Computed values

hydroxylated anatase TiO2(001), with 4.7 terminal OH per nm², Si atom (in C5H16NSi, which has no bond to the surface; bonded to 3 C and N) of reacted SiMe3(NMe2) (turned into C5H16NSi (with H from the slab, with no bond to the surface)), coverage 0.78 per nm² | HSE06 ΔSCF on r2SCAN+rVV10 geometries (remark: not checked against measurements; the real surface's full reconstruction is left out; other products may be lower) | Si 2p3/2 binding energy minus that of Si coordinated by one N and 3 C in gas-phase N-(trimethylsilyl)dimethylamine: 1.55 eV
bare W(110) slab, Si atom (in F3Si; bonded to 3 F, and to W of the surface) of reacted SiF4 (split into F3Si (on W) and F (on W)), at a coverage of 0.88/nm² | PBEsol ΔSCF on r2SCAN+rVV10 geometries (remark: not checked against measurements; other products may be lower) | Si 2p3/2 CLS relative to Si coordinated to 4 F in an isolated SiF$_4$ molecule, with the pre-adsorption surface work function added: -4.96 eV
bare Cu(111) slab, Si atom (bonded to 2 H, and to 3 Cu of the surface) of intact adsorbed Si3H8, at a coverage of 1.14/nm² | PBEsol ΔSCF on r2SCAN+rVV10 geometries (remark: not checked against measurements; partly dissociated, with a bond stretched by over 18%) | core-level Si 2p3/2 binding-energy shift (relative to Si bonded to 2 H and 2 Si in gaseous Si3H8, after adding the adsorbate-free surface's work function): -1.53 eV
α-cristobalite SiO2(101) with 4.9 single silanols per nm², Si atom (in C4H12NO3Si; bonded to N and 2 C, and to O of the surface) of the adsorbed product of the step O-SiMe2(NMe2)* + O3 → O-SiMe2(NMeCH2-OOOH)* (earlier: SiMe2(NMe2)2 binds at O-H and loses NMe2 as HNMe2), coverage 0.61 per nm² | HSE06 ΔSCF on r2SCAN+rVV10 geometries (remark: not checked against measurements; the product may have lower forms) | Si 2p3/2 core-electron binding energy shift (ΔCEBE) relative to Si attached to 2 N and 2 C in gaseous (Me2N)2SiMe2: 1.21 eV
clean (110) surface of NiAl, Si atom (in Cl3Si; bonded to 3 Cl, and to Ni of the surface) of reacted SiCl4 (split into Cl3Si (on Al and Ni) and Cl (on Al and Ni)), at a coverage of 1.08/nm² | PBEsol ΔSCF on r2SCAN+rVV10 geometries (remark: not checked against measurements; other products may be lower) | Si 2p3/2 CLS relative to Si coordinated to 4 Cl in an isolated SiCl$_4$ molecule, with the pre-adsorption surface work function added: -3.61 eV
NH$_2$/NH-terminated a-Si$_3$N$_4$ (4.3 NH$_2$ nm⁻², 4.3 NH nm⁻²), Si atom (bonded to 4 F, and to N of the surface) of intact adsorbed SiF4, at a coverage of 0.86/nm² | r2SCAN ΔSCF on r2SCAN+rVV10 geometries (remark: not checked against measurements; one small patch, and a learned potential made the glass; the surface is metastable, as it has a lower form; at best metastable, as a reacted form is lower) | XPS chemical shift of Si 2p3/2 vs. Si bonded to 4 F in SiF$_4$(g): -3.66 eV | Si 2p3/2 XPS shift due to initial-state effects, relative to Si with 4 bonded F neighbors in SiF$_4$ vapor: -1.81 eV | screening term in ΔE$_B$(Si 2p3/2) relative to Si bound to 4 F in SiF$_4$(g): -1.85 eV
bare Rh(111) slab, Si atom (in Cl2Si; bonded to 2 Cl, and to 3 Rh of the surface) of reacted SiH2Cl2 (split into Cl2Si (on Rh) and 2 × H (on Rh)), at a coverage of 1.01/nm² | PBEsol ΔSCF on r2SCAN+rVV10 geometries (remark: not checked against measurements; other products may be lower) | chemical shift of the silicon 2p3/2 binding energy relative to Si with 2 H and 2 Cl neighbours in SiH$_2$Cl$_2$ vapour, with the surface's pre-adsorption work function added: -2.98 eV
amorphous Al$_2$O$_3$ with a surface OH density of 7.2 nm⁻², Si atom (in I3Si; bonded to 3 I, and to O of the surface) of reacted SiI4 (split into I3Si (on O) and I (with no bond to the surface)), at a coverage of 0.90/nm² | PBEsol ΔSCF on r2SCAN+rVV10 geometries (remark: not checked against measurements; one small patch, and a learned potential made the glass; the surface is metastable, as it has a lower form; other products may be lower) | XPS chemical shift of Si 2p3/2 vs. Si bonded to 4 I in SiI$_4$(g): -1.06 eV
clean monoclinic ZrO$_2$($\bar{1}$11) surface, Si atom (in Cl2HSi; bonded to H and 2 Cl, and to O of the surface) of reacted SiHCl3 (split into Cl2HSi (on O and Zr) and Cl (on Zr)), at a coverage of 0.75/nm² | HSE06 ΔSCF on r2SCAN+rVV10 geometries (remark: not checked against measurements; other products may be lower) | Si 2p3/2 core-electron binding energy shift (ΔCEBE) from Si attached to H and 3 Cl in gaseous SiHCl$_3$: -1.30 eV
bare Ru(0001) slab, Si atom (bonded to 3 H and N) of intact adsorbed SiH3(NiPr2), at a coverage of 0.99/nm² | r2SCAN ΔSCF on r2SCAN+rVV10 geometries (remark: not checked against measurements; at best metastable, as a reacted form is lower; the hole is probably overscreened in this small cell; a charge-transfer final state, so the main line may lie higher) | Si 2p3/2 core-electron binding energy shift (ΔCEBE) relative to Si attached to 3 H and N in an isolated SiH$_3$(NiPr$_2$) molecule, once the adsorbate-free surface's work function is added: -0.33 eV | final-state (screening) part of the Si 2p3/2 shift (relative to Si bonded to 3 H and N in gaseous SiH3(NiPr2), after adding the adsorbate-free surface's work function): -1.54 eV
pristine p(2×2)-reconstructed Si(100) with buckled dimers, Si atom (in SiH3; bonded to 3 H, and to Si of the surface) of reacted SiH3(NMe2) (split into SiH3 (on Si) and C2H6N (on Si)), at a coverage of 0.85/nm² | r2SCAN ΔSCF on r2SCAN+rVV10 geometries (remark: not checked against measurements; other products may be lower) | core-level Si 2p3/2 binding-energy shift (relative to Si bonded to 3 H and N in gaseous SiH3(NMe2)): -1.73 eV | initial-state part of the Si 2p3/2 shift (relative to Si bonded to 3 H and N in gaseous SiH3(NMe2)): 0.54 eV | final-state (screening) part of the Si 2p3/2 shift (relative to Si bonded to 3 H and N in gaseous SiH3(NMe2)): -2.27 eV
clean (010) face of orthorhombic NiSi (Pnma, shortest axis b), Si atom (in FSi; bonded to F, and to Ni and 2 Si of the surface) of reacted SiF2 (split into FSi (on Ni and Si) and F (on Si)), at a coverage of 0.89/nm² | RPBE ΔSCF on r2SCAN+rVV10 geometries (remark: not checked against measurements; the thin slab distorts; the surface is metastable, as it has a lower form; other products may be lower) | Si 2p3/2 CLS relative to Si coordinated to 2 F in an isolated SiF$_2$ molecule, with the pre-adsorption surface work function added: -5.49 eV
Ir(111) surface with a 1/4 ML (2×2) oxygen overlayer in fcc hollow sites, Si atom (in SiH2; bonded to 2 H, and to O and Ir of the surface) of reacted SiH4 (split into SiH2 (on Ir and O) and 2 × H (on Ir)), at a coverage of 0.98/nm² | r2SCAN ΔSCF on r2SCAN+rVV10 geometries (remark: not checked against measurements; other products may be lower) | Si 2p3/2 CLS relative to Si coordinated to 4 H in an isolated SiH$_4$ molecule, with the pre-adsorption surface work function added: -1.36 eV | initial-state Si 2p3/2 binding energy shift (vs. Si bound to 4 H in gaseous SiH$_4$, work function of the adsorbate-free surface added): 1.66 eV | core-hole screening part of ΔE$_B$(Si 2p3/2) relative to Si coordinated by 4 H in SiH$_4$(g), with the adsorbate-free work function Φ added: -3.02 eV
clean C54 TiSi$_2$(001) surface, Si atom (in SiH3; bonded to 3 H, and to Si and Ti of the surface) of reacted Si2H6 (split into 2 × SiH3 (on Si and Ti)), at a coverage of 0.64/nm² | RPBE ΔSCF on r2SCAN+rVV10 geometries (remark: not checked against measurements; the thin slab distorts; the surface is metastable, as it has a lower form; other products may be lower) | work-function-corrected Si 2p3/2 BE shift (adsorbate-free surface Φ added) relative to Si bonded to 3 H and Si in gas-phase Si$_2$H$_6$: -2.85 eV
bare RuAl(110), Si atom (bonded to 2 Cl, and to 2 Ru of the surface) of intact adsorbed SiCl2, coverage 1.00 per nm² | r2SCAN ΔSCF on r2SCAN+rVV10 geometries (remark: not checked against measurements; at best metastable, as a reacted form is lower) | Si 2p3/2 CLS relative to Si coordinated to 2 Cl in an isolated SiCl$_2$ molecule, with the pre-adsorption surface work function added: -4.42 eV | initial-state Si 2p3/2 binding energy shift (vs. Si bound to 2 Cl in gaseous SiCl$_2$, work function of the adsorbate-free surface added): -0.74 eV | core-hole screening part of ΔE$_B$(Si 2p3/2) relative to Si coordinated by 2 Cl in SiCl$_2$(g), with the adsorbate-free work function Φ added: -3.68 eV
(10$\bar{1}$0)-oriented GaN whose outermost Ga atoms each carry one NH$_2$ and whose outermost N atoms each carry one H, Si atom (in C3H9Si; bonded to 3 C, and to N of the surface) of the adsorbed product of the step N-H* + SiMe3(NMe2) → N-SiMe3* + HNMe2, at a coverage of 1.01/nm² | r2SCAN ΔSCF on r2SCAN+rVV10 geometries (remark: not checked against measurements; the product may have lower forms) | Si 2p3/2 binding energy minus that of Si coordinated by one N and 3 C in gas-phase N-(trimethylsilyl)dimethylamine: -1.24 eV | initial-state part of the Si 2p3/2 shift (relative to Si bonded to N and 3 C in gaseous SiMe3(NMe2)): -0.12 eV | final-state (screening) part of the Si 2p3/2 shift (relative to Si bonded to N and 3 C in gaseous SiMe3(NMe2)): -1.12 eV
amorphous HfO$_2$ with a surface OH density of 6.7 nm⁻², Si atom (bonded to 3 H and N) of intact adsorbed SiH3(NiPr2), at a coverage of 0.84/nm² | PBEsol ΔSCF on r2SCAN+rVV10 geometries (remark: not checked against measurements; one small patch, and a learned potential made the glass) | chemical shift of the silicon 2p3/2 binding energy relative to silicon bound to 3 H and N in SiH$_3$(NiPr$_2$) vapour: -0.87 eV
amorphous InGaZnO$_4$ with a surface OH density of 6.9 nm⁻², Si atom (in Cl3Si; bonded to 3 Cl, and to O of the surface) of reacted SiCl4 (split into Cl3Si (on O) and Cl (on Ga)), at a coverage of 0.86/nm² | r2SCAN ΔSCF on r2SCAN+rVV10 geometries (remark: not checked against measurements; one small patch, and a learned potential made the glass; the surface is metastable, as it has a lower form; other products may be lower) | XPS chemical shift of Si 2p3/2 vs. Si bonded to 4 Cl in SiCl$_4$(g): -1.85 eV | Si 2p3/2 XPS shift due to initial-state effects, relative to Si with 4 bonded Cl neighbors in SiCl$_4$ vapor: -0.90 eV | screening term in ΔE$_B$(Si 2p3/2) relative to Si bound to 4 Cl in SiCl$_4$(g): -0.95 eV
half-monolayer (2×1) phase of O in triply coordinated sites on Mo(110), Si atom (in SiH2; bonded to 2 H, and to 2 O of the surface) of reacted SiH2I2 (split into SiH2 (on O) and 2 × I (on Mo)), at a coverage of 0.89/nm² | RPBE ΔSCF on r2SCAN+rVV10 geometries (remark: not checked against measurements; other products may be lower) | chemical shift of the silicon 2p3/2 binding energy relative to Si with 2 H and 2 I neighbours in SiH$_2$I$_2$ vapour, with the surface's pre-adsorption work function added: -1.15 eV
clean Si-Co-Si trilayer-terminated CoSi$_2$(111), Si atom (in SiH3; bonded to 3 H, and to Co and Si of the surface) of reacted SiH3Cl (split into SiH3 (on Co and Si) and Cl (on Co and Si)), at a coverage of 0.91/nm² | RPBE ΔSCF on r2SCAN+rVV10 geometries (remark: not checked against measurements; other products may be lower) | Si 2p3/2 core-electron binding energy shift (ΔCEBE) relative to Si attached to 3 H and Cl in an isolated SiH$_3$Cl molecule, once the adsorbate-free surface's work function is added: -2.94 eV